Simulation summary

1. the reaction CH2CHC* → CHCHC* + H* on Si-terminated PtSi(011) (axes b < a < c): harmonic transition-state theory on RPBE//rev-vdW-DF2 decadic logarithm of the forward rate coefficient in s⁻¹ at 200 °C -2.2, decadic logarithm of the forward rate coefficient in s⁻¹ at 300 °C 0.4, decadic logarithm of the forward rate coefficient in s⁻¹ at 400 °C 2.3, log10 k_b (s⁻¹ per site, unit coverages) at 300 °C 4.9
2. (114)[1-10] symmetric tilt GB of C11b WSi2 with an interstitial B solute, 1 solute atom per 0.82 nm²: DFT-PBEsol (remark: not checked against measurements) Rice-Wang change in work of separation per solute atom, solute left in its as-cleaved position (negative if embrittling) -0.56 eV